Computed values

transition-state theory on HSE06-D3(BJ)//r2SCAN+rVV10 predicts that the reaction N-H* + Si3H8 → N-SiH2(SiH3)* + SiH4 on amorphous Si3N4 with 4.3 NH2 and 4.3 NH per nm² (1.16 nm² cell, gas at 10 Pa) (remark: r2SCAN+rVV10 missed its lab check on sticking probabilities; its edge-sharing tetrahedra may be unusually reactive; one patch of a glass that a learned potential made; other bonds change too; the saddle may be that of another motion; the slab has a lower form) has an Arrhenius activation energy of the reaction from the adsorbed state at 250 °C of 1.09 eV, a log10 of the surface reaction rate constant relative to the adsorbed state, k in s⁻¹, T = 250 °C of 2.1, a log10 of the backward rate constant (s⁻¹) at 250 °C of -3.3 and a log10 of the probability of reaction per gas-surface collision at 250 °C of -8.4.
transition-state theory on ωB97M-V//r2SCAN+rVV10 gives the reaction O-H* + MoO2Cl2 → O-MoO2Cl* + HCl at a full inhibitor layer of (dimethylamino)trimethylsilane (bound by SiMe3(NMe2) + H* → SiC3H9* + C2H7N; 2.8 per nm²), less one molecule per cell, on amorphous SiO2 film surface with an areal OH density of 4.1/nm² (surface cell area 1.45 nm², p = 10 Pa) (remark: not checked against measurements; one patch of a glass that a learned potential made; the slab has a lower form; with estimated vibrations) an Arrhenius activation energy of the reaction from the adsorbed state at 400 °C of 0.87 eV, a log10 of the surface reaction rate constant relative to the adsorbed state, k in s⁻¹, T = 400 °C of 6.7, a log10 of the backward rate constant (s⁻¹) at 400 °C of 8.9, an Arrhenius activation energy of the gaseous product's desorption step, 400 °C of 0.27 eV, a log10 k in s⁻¹ for the product desorption step at 400 °C of 13.0 and a log10 of the probability of reaction per gas-surface collision at 400 °C of -6.8.
transition-state theory on HSE06-D3(BJ)//r2SCAN+rVV10 predicts that the reaction Si-H* + Ru(C6H6)(chd) → Si-Ru(chd)(C6H6·H)* (Ru(C6H6)(chd) = (benzene)(1,3-cyclohexadiene)ruthenium) on Si(100) (2×1) reconstructed surface with every dimer atom capped by one H (surface cell area 1.18 nm², p = 10 Pa) (remark: r2SCAN+rVV10 missed its lab check on sticking probabilities; a higher saddle may lie on the way; a lower path may exist; an unconfirmed saddle) has an Arrhenius activation energy of the reaction from the adsorbed state at 250 °C of 0.82 eV, a log10 of the surface reaction rate constant relative to the adsorbed state, k in s⁻¹, T = 250 °C of 4.8, a log10 of the backward rate constant (s⁻¹) at 250 °C of 6.7 and a log10 of the site-normalized forward reaction rate in s⁻¹ at 250 °C, treating the reaction as irreversible of -2.5.
transition-state theory on r2SCAN+rVV10 gives the reaction [C5H5N]* + Ru(PhEt)(Et-chd) → [C5H5N]Ru(PhEt)* + Et-chd (Ru(PhEt)(Et-chd) = (1-ethyl-1,4-cyclohexadiene)(ethylbenzene)ruthenium) at a full inhibitor layer of pyridine (bound by pyridine → pyridine*; 2.5 per nm²) on bare Ru(0001) (1.57 nm² cell, gas at 10 Pa) (remark: not checked against measurements; from a constrained structure, not a true saddle; with estimated vibrations) an Arrhenius activation energy of the reaction from the adsorbed state at 250 °C of 1.89 eV, a log10 of the forward prefactor in s⁻¹ at 250 °C, with the adsorbed state as the initial state of 15.0, a log10 of the surface reaction rate constant relative to the adsorbed state, k in s⁻¹, T = 250 °C of -3.2 and a log10 of the probability of reaction per gas-surface collision at 250 °C of -13.2.
transition-state theory on optB88-vdW//r2SCAN+rVV10 gives the reaction HfI4 → HfI3* + I* at a full inhibitor layer of trimethoxy(propyl)silane (bound by Si(nPr)(OMe)3 → SiC5H13O2* + CH2O* + ½ H2; 2.0 per nm²) on pristine W(110) (surface cell area 1.48 nm², p = 10 Pa) (remark: not checked against measurements; from a constrained structure, not a true saddle; the inhibitors move aside, over an unknown barrier; with estimated vibrations) an Arrhenius activation energy of the reaction from the adsorbed state at 250 °C of 0.56 eV, a log10 of the surface reaction rate constant relative to the adsorbed state, k in s⁻¹, T = 250 °C of 6.7, a log10 of the backward rate constant (s⁻¹) at 250 °C of 4.6 and a log10 of the site-normalized forward reaction rate in s⁻¹ at 250 °C, treating the reaction as irreversible of 0.6.
transition-state theory on optB88-vdW//r2SCAN+rVV10 predicts that the reaction Hf(OtBu)4 → C16H35HfO4* + H* (by C-H scission; Hf(OtBu)4 = tetrakis(tert-butoxo)hafnium) at a full inhibitor layer of aniline (bound by aniline → C6H6N* + ½ H2; 5.4 per nm²), less one molecule per cell, on pristine Cu(111) (surface cell area 1.48 nm², p = 10 Pa) (remark: not checked against measurements; with estimated vibrations) has an Arrhenius activation energy of the reaction from the adsorbed state at 250 °C of 3.07 eV, a log10 of the surface reaction rate constant relative to the adsorbed state, k in s⁻¹, T = 250 °C of -18.0, a log10 of the backward rate constant (s⁻¹) at 250 °C of 9.1 and a log10 of the probability of reaction per gas-surface collision at 250 °C of -28.7.
transition-state theory on optB88-vdW//r2SCAN+rVV10 predicts that the reaction O-H* + MoO2Cl2 → O-MoO2Cl* + HCl at a full inhibitor layer of acetic acid (bound by AcOH + OH* → C2H3O2* + H2O; 5.4 per nm²), less one molecule per cell, on amorphous Al2O3 film surface with an areal OH density of 7.2/nm² (surface cell area 1.11 nm², p = 10 Pa) (remark: not checked against measurements; one patch of a glass that a learned potential made; the reference layer relaxed to a lower form; the slab has a lower form; with estimated vibrations) has an Arrhenius activation energy of the reaction from the adsorbed state at 400 °C of 1.33 eV, a log10 of the surface reaction rate constant relative to the adsorbed state, k in s⁻¹, T = 400 °C of 3.2, a log10 of the backward rate constant (s⁻¹) at 400 °C of 8.7, an Arrhenius activation energy of the gaseous product's desorption step, 400 °C of 0.45 eV, a log10 k in s⁻¹ for the product desorption step at 400 °C of 12.2 and a log10 of the probability of reaction per gas-surface collision at 400 °C of -6.1.
transition-state theory on r2SCAN+rVV10 predicts that the reaction MoO2(acac)2 → C10H13MoO6* + H* (by C-H scission; MoO2(acac)2 = bis(acetylacetonato)dioxomolybdenum) at a full inhibitor layer of bis(dimethylamino)dimethylsilane (bound by SiMe2(NMe2)2 → SiC6H17N2* + ½ H2; 2.0 per nm²), less one molecule per cell, on pristine Mo(110) (surface cell area 1.54 nm², p = 10 Pa) (remark: not checked against measurements; with estimated vibrations) has an Arrhenius activation energy of the reaction from the adsorbed state at 250 °C of 0.67 eV, a log10 of the forward prefactor in s⁻¹ at 250 °C, with the adsorbed state as the initial state of 13.1, a log10 of the surface reaction rate constant relative to the adsorbed state, k in s⁻¹, T = 250 °C of 6.6, a log10 of the backward rate constant (s⁻¹) at 250 °C of 5.3 and a log10 of the probability of reaction per gas-surface collision at 250 °C of 0.0.
transition-state theory on rev-vdW-DF2//r2SCAN+rVV10 gives the reaction [C2H3O2]* + Hf(NMe2)4 → NMe2* + [C2H3O2]Hf(NMe2)3* (Hf(NMe2)4 = tetrakis(dimethylamido)hafnium) at a full inhibitor layer of acetic acid (bound by AcOH → C2H3O2* + ½ H2; 5.6 per nm²), less one molecule per cell, on bare TiN(100) (1.78 nm² cell, gas at 10 Pa) (remark: not checked against measurements; its electronic state is in doubt; with estimated vibrations) an Arrhenius activation energy of the reaction from the adsorbed state at 250 °C of 1.09 eV, a log10 of the surface reaction rate constant relative to the adsorbed state, k in s⁻¹, T = 250 °C of -2.7 and a log10 of the site-normalized forward reaction rate in s⁻¹ at 250 °C, treating the reaction as irreversible of -9.5.
transition-state theory on r2SCAN+rVV10 gives the reaction OH* + AcOH → OAc* + H2O (AcOH = acetic acid) on amorphous HfO2 film surface with an areal OH density of 6.7/nm² (surface cell area 1.19 nm², p = 10 Pa) (remark: this method missed its lab check on sticking probabilities; one patch of a glass that a learned potential made; with estimated vibrations) an Arrhenius activation energy of the reaction from the adsorbed state at 250 °C of 0.17 eV, a log10 of the forward prefactor in s⁻¹ at 250 °C, with the adsorbed state as the initial state of 13.1, a log10 of the surface reaction rate constant relative to the adsorbed state, k in s⁻¹, T = 250 °C of 11.5, a log10 of the backward rate constant (s⁻¹) at 250 °C of 12.9 and a log10 of the probability of reaction per gas-surface collision at 250 °C of 0.0.
transition-state theory on rev-vdW-DF2//r2SCAN+rVV10 predicts that the reaction Si-H* + MoO2Cl2 → Si-(MoO2Cl2·H)* on (0001) face of 4H-SiC with a single hydrogen atom on every outermost silicon (surface cell area 0.98 nm², p = 10 Pa) (remark: this method missed its lab check on sticking probabilities; on the hexagonally stacked one of this polytype's two terraces) has an Arrhenius activation energy of the reaction from the adsorbed state at 250 °C of 1.10 eV, a log10 of the surface reaction rate constant relative to the adsorbed state, k in s⁻¹, T = 250 °C of 1.0, a log10 of the backward rate constant (s⁻¹) at 250 °C of -1.2 and a log10 of the site-normalized forward reaction rate in s⁻¹ at 250 °C, treating the reaction as irreversible of -9.4.
transition-state theory on r2SCAN+rVV10 gives the reaction [C2H5O]* + MoO2Cl2 → Cl* + [C2H5O]MoO2Cl at a full inhibitor layer of ethanol (bound by EtOH → C2H5O* + H*; 5.1 per nm²) on bare C54 TiSi2(001) surface (surface cell area 1.57 nm², p = 10 Pa) (remark: not checked against measurements; from a constrained structure, not a true saddle; the slab has a lower form; the top may be a constrained point on the way into the layer; with estimated vibrations) an Arrhenius activation energy of the reaction from the adsorbed state at 400 °C of 0.27 eV, a log10 of the forward prefactor in s⁻¹ at 400 °C, with the adsorbed state as the initial state of 11.8, a log10 of the surface reaction rate constant relative to the adsorbed state, k in s⁻¹, T = 400 °C of 9.7 and a log10 of the probability of reaction per gas-surface collision at 400 °C of -3.6.